Q: What does HSE06-D3(BJ)//r2SCAN+rVV10 give for the reaction O-H* + Si(nPr)Cl3 → O-Si(nPr)Cl2* + HCl (Si(nPr)Cl3 = trichloro(propyl)silane) on amorphous Al2O3 with 7.2 OH/nm² (surface cell area 1.11 nm²) (remark: r2SCAN+rVV10 missed its lab check on barriers; one patch of a glass that a learned potential made; other bonds change too; the slab has a lower form)?
A: The transition-state level, with the zero of energy at the separated reactants is -0.90 eV.

Q: What does r2SCAN on r2SCAN+rVV10 geometries give for a surface F atom (bonded to 2 Hf; 0.4 Å below the adsorbate-free surface's top heavy atom; one of 2 alike) beside intact adsorbed SiMe3Cl on fluorinated (-111) face of monoclinic-phase HfO2 carrying 18.3 fluorine atoms per square nanometer (surface coverage 0.76 nm⁻²) (remark: the surface is metastable, as it has a lower form; a bond of the surface opens)?
A: The F Bader charge (ground state) is -0.72 e, the q_Bader(F) with the core hole (hole charge included) is 0.00 e and the difference between the highest and lowest initial-state F 1s shifts of like atoms is 0.27 eV.

Q: What does HISS give for interstitial O in amorphous In-Ga-Zn oxide (In:Ga:Zn = 3:1:1) (at a site where it rests at charge 0 as a peroxide ion, with O bonded to Ga at 2.08 Å, In at 2.11 Å, and O bonded to In at 2.18 Å, In at 2.24 Å, In at 2.43 Å, Fermi level at the conduction band minimum, against ½O2) (remark: a learned potential made the glass; not checked against measurements, and a related check on crystals missed; one site in one model)?
A: The E_f (q = 0) is 1.12 eV and the E_f (q = -2) is -1.79 eV.

Q: What does rev-vdW-DF2 give for monoclinic WCl5 (tungsten pentachloride) in C2/m (remark: not checked against measurements; open d shells are described poorly without a U)?
A: The formation energy is -1.01 eV/atom.
In the lab, WCl5 (C2/m) shows a formation enthalpy of -515 kJ/mol, or -0.89 eV/atom (298 K).

Task: estimate the PBEsol on r2SCAN+rVV10 geometries result for anatase TiO2 with 2 Mg for Ti and 2 O vacancies in 8 formula units (lowest arrangement found, stress-free, space group P21, the ideal anatase cell's axes a ≤ b) (remark: this method missed its lab check; the anatase cell is probably only metastable; the anatase cell is partly reconstructed).
Answer: high-frequency dielectric constant along a 4.87, relative permittivity at optical frequencies for E ∥ b 4.85 and clamped-ion dielectric constant in the c direction 5.04

Q: What does ωB97M-V//PBE0-D3(BJ) give for gaseous RuCl3?
A: The ground-state spin multiplicity is 4.

Q: What does ωB97X-D3(BJ) give for gaseous Sn(CH2SiMe3)Cl3⁺ (doublet, cation of: trichloro(trimethylsilylmethyl)tin) (remark: the ion is at best metastable)?
A: The Hirshfeld charge on Sn is 0.59 e, the Hirshfeld charge on the trimethylsilylmethyl ligand is 0.76 e, the least positive chlorine partial atomic charge (Hirshfeld) is -0.12 e, the Hirshfeld charge of the most positive chlorine atom is -0.10 e, the Hirshfeld spin on Sn is 0.02 and the Hirshfeld spin population on the trimethylsilylmethyl ligand is 0.96.

Q: What does r2SCAN+rVV10//rev-vdW-DF2 give for the reaction CH3CHO* → CH3CO* + H* on Mo(110) (remark: the same calculation in rev-vdW-DF2 missed its lab check)?
A: The energy barrier for the surface reaction from the adsorbed initial state is 0.31 eV and the E_TS − E(gas-phase reactant) is -2.09 eV.

Task: estimate the PBEsol (partly with r2SCAN force constants) + T-matrix and Boltzmann transport result for a sulfur atom occupying a phosphorus lattice site (S_P) in zincblende gallium phosphide in F-43m (q = +1, without phonon-carrier scattering) (remark: the same calculation in r2SCAN missed its lab check on dopants that give free carriers; the defect's scattering is probably a little low).
Answer: lattice heat conductivity for 1 × 10¹⁷ defects per cubic centimetre at 300 K 96.9 W/mK, lattice thermal conductivity at 300 K for a defect concentration of 1 × 10¹⁸ cm⁻³ 96.6 W/mK, phonon thermal conductivity at 300 K and a defect density of 1 × 10¹⁹ cm⁻³ 94.0 W/mK, κ_latt(300 K) at a defect concentration of 1×10²⁰ cm⁻³ 76.8 W/mK and phononic thermal conductivity at 300 K with 1 × 10²¹ defects per cubic centimetre 40.6 W/mK

Q: What does a mean-field microkinetic model on rev-vdW-DF2 (worse than guessing on published processes) give for thermal ALD of TiSi2 on Si-terminated C54-TiSi2(111) from Ti(N(CH3)2)3Cp, then SiHCl3, then H2 (doses: 10 Pa for 2 s then 100 Pa for 10 s then 100 Pa for 10 s, with 5 s purges) (remark: this model missed its lab check; the model has no sink for the precursor's carbon, so any that stays limits growth; saturation is unsure, as dense layers rebuild the surface; etching, with solid TiN favoured; that may be false, as this functional puts deposition too far uphill; the amount may depend on the film's assumed reach)?
A: The net areal density of Si atoms added per cycle at 200 °C is -0.75 atoms/nm² and the net areal density of Ti atoms added per cycle at 200 °C is -0.38 atoms/nm².

Q: What does r²SCAN give for the Σ19 (116)[1-10] symmetric tilt grain boundary in bcc Nb?
A: The nearest-neighbor Nb-Nb distance (shortest) is 2.50 angstrom.

Q: What does RPBE//r2SCAN+rVV10 give for H2 adsorbed on a full inhibitor layer of hexafluoroacetylacetone (enol) (bound by Hhfac → C5HO2F6* + ½ H2; 2.0 per nm²) on bare W(110) (1.48 nm² cell) (remark: r2SCAN+rVV10 missed its lab check on layers' densities and losses; the adsorbed molecule has a nearly broken bond)?
A: The non-dissociative adsorption energy (negative if bound) is -0.22 eV.